At the DD-RSH-CAM level, the S_In defect in InPS₄ (space group I4̄, #82) shows an E(+2/+3) - E_VBM of 0.43 eV, an E_CBM - E(+2/+3) of 3.75 eV, an E(+1/+2) - E_VBM of 0.70 eV, an E_CBM - E(+1/+2) of 3.48 eV, an E(0/+1) - E_VBM of 1.28 eV and an E_CBM - E(0/+1) of 2.90 eV.
According to HSE06, the Al_Zn defect in Cu₆Zn₃Sn₃Se₄S₈ (space group Cm, #8) (site 2a at 0.18 0 0.84) has an E(0/+1) - E_VBM of 0.92 eV and an E_CBM - E(0/+1) of 0.01 eV.
According to DD-RSH-CAM, the Hᵢ defect in BaGa₄O₇ (space group Pmn2₁, #31) has an E(-1/+1) - E_VBM of 5.69 eV and an E_CBM - E(-1/+1) of 0.80 eV.
At the HSE06 level, the Na_Li defect in rock-salt lithium hydride shows an E(0/+2) - E_VBM of 1.00 eV and an E_CBM - E(0/+2) of 2.97 eV.
At the HSE06 level, the Al_Ti defect in Ba₂TiS₄ (space group Pnma, #62) shows an E(-1/+1) - E_VBM of 0.90 eV and an E_CBM - E(-1/+1) of 2.06 eV.
According to r2SCAN+rVV10 with HSE06 band edges, the Fe_Zn defect in Cd₂ZnSe₃ (space group Imm2, #44) has an E(0/+1) - E_VBM of 0.76 eV and an E_CBM - E(0/+1) of 0.95 eV.
According to HSE06, the Zr_La defect in La₂SiO₄Se (space group Pbcm, #57) (site 4d at 0.38 0.54 0.25) has an E(0/+1) - E_VBM of 1.97 eV, an E_CBM - E(0/+1) of 1.78 eV, an E(-1/0) - E_VBM of 2.83 eV, an E_CBM - E(-1/0) of 0.92 eV, an E(-2/-1) - E_VBM of 3.25 eV and an E_CBM - E(-2/-1) of 0.51 eV.
According to HSE06, the Vac_V defect in V₂O₅ (vanadia) (space group Cc, #9) (site 4a at 0 0.13 0) has an E(+2/+3) - E_VBM of 1.07 eV, an E_CBM - E(+2/+3) of 1.91 eV, an E(-2/-1) - E_VBM of 2.52 eV, an E_CBM - E(-2/-1) of 0.45 eV, an E(-5/-2) - E_VBM of 2.57 eV and an E_CBM - E(-5/-2) of 0.41 eV.
At the r²SCAN level, Cl on O's site next to Cl on O's site in Cu2O (space group Pn-3m) shows an E(-1/0) - E_VBM of 0.59 eV and an E(-2/-1) - E_VBM of 1.04 eV.
According to r2SCAN+rVV10 with HSE06 band edges, Cd vacancy in Ag2CdSiTe2Se2 (space group C2) has an E(-1/0) - E_VBM of 0.10 eV, an E_CBM - E(-1/0) of 1.23 eV, an E(-2/-1) - E_VBM of 0.37 eV and an E_CBM - E(-2/-1) of 0.95 eV.
At the HSE06 level, Mo on Al's site in YAG (Y3Al5O12) (space group Ia-3d) (site 16a at 0 0 0) shows an E(+2/+3) - E_VBM of 1.50 eV, an E_CBM - E(+2/+3) of 4.81 eV, an E(+1/+2) - E_VBM of 2.45 eV, an E_CBM - E(+1/+2) of 3.86 eV, an E(0/+1) - E_VBM of 3.50 eV and an E_CBM - E(0/+1) of 2.80 eV.
At the HSE06 level, the P_Si defect in Ho₂Si₄CN₆ (space group P2₁/c, #14) (site 4e at 0.5 0.52 0.25) (remark: 4f levels left out) shows an E(-1/+1) - E_VBM of 4.04 eV and an E_CBM - E(-1/+1) of 0.38 eV.
At the HSE06 level, Mg on Zn's site next to Sn on Zn's site in wurtzite ZnO (space group P63mc) (remark: at or just beyond a band edge in HSE06) shows an E(0/+1) - E_VBM of 2.59 eV and an E_CBM - E(0/+1) of -0.06 eV.
According to DD-RSH-CAM, the V_O defect in BaSbO(BO₃) (space group Pnma, #62) (site 4c at 0.41 0.25 0.58) (remark: further charges may be stable) has an E(0/+2) - E_VBM of 3.43 eV and an E_CBM - E(0/+2) of 2.66 eV.
At the r2SCAN+rVV10 with HSE06 band edges level, Al on Hf's site in KAgHfTe2Se (space group P21/m) shows an E(-1/0) - E_VBM of 0.03 eV and an E_CBM - E(-1/0) of 0.59 eV.
At the r2SCAN with HSE06 band edges level, the In_Si defect in MgSi₂B₁₂ (space group Pnma, #62) (site 4c at 0.08 0.25 0.87) (remark: further charges may be stable) shows an E(-1/0) - E_VBM of 1.49 eV and an E_CBM - E(-1/0) of 1.15 eV.
According to r2SCAN with HSE06 band edges, the Li_Ca defect in Ca₂HfZrO₆ (space group P2₁/c, #14) has an E(-1/0) - E_VBM of 0.97 eV and an E_CBM - E(-1/0) of 4.88 eV.
According to r2SCAN with HSE06 band edges, the Hᵢ defect in Ag₂CdSiSe₂S₂ (space group C2, #5) has an E(-1/+1) - E_VBM of 1.25 eV and an E_CBM - E(-1/+1) of 0.47 eV.
At the HSE06 level, the As_C–N_C complex in C (carbon) (space group Fd3̄m, #227) shows an E(+1/+2) - E_VBM of 2.31 eV, an E_CBM - E(+1/+2) of 2.99 eV, an E(0/+1) - E_VBM of 2.94 eV and an E_CBM - E(0/+1) of 2.37 eV.
At the r2SCAN+rVV10 with HSE06 band edges level, the S_Mo defect in molybdenite (molybdenum(IV) sulfide) (space group P6₃/mmc, #194) (remark: The perfect crystal gains by a distortion that a defect or a carrier set off in another calculation, so it is probably unstable at 0 K, and these numbers are for the undistorted form) shows an E(-1/0) - E_VBM of 0.81 eV and an E_CBM - E(-1/0) of 0.63 eV.
According to HSE06, the C_O–W_Hf complex in m-hafnium dioxide (remark: the host may rearrange around C_O–W_Hf(+4); C_O–W_Hf can rearrange into a lower defect) has an E(+2/+4) - E_VBM of 2.22 eV and an E_CBM - E(+2/+4) of 3.47 eV.
According to DD-RSH-CAM, Ba on K's site in KNaS (space group Pnma) (remark: further charges may be stable) has an E(0/+1) - E_VBM of 4.81 eV and an E_CBM - E(0/+1) of 0.07 eV.
According to r2SCAN with HSE06 band edges, the Ga_In defect in InGa₃O₆ (space group P1̄, #2) has an E(0/+1) - E_VBM of 0.78 eV and an E_CBM - E(0/+1) of 2.98 eV.
According to DD-RSH-CAM, the N_S defect in MgZnSeS (space group R3m, #160) (remark: further charges may be stable) has an E(0/+1) - E_VBM of 0.32 eV, an E_CBM - E(0/+1) of 3.54 eV, an E(-1/0) - E_VBM of 0.76 eV and an E_CBM - E(-1/0) of 3.10 eV.